Hf1 N4 Ti1 Zn2 [Pmn2₁]; r2SCAN, on the structure from HSE06, of the electrons alone, at long wavelengths; r2SCAN refractive index: 2.566; Δn (r2SCAN): 0.117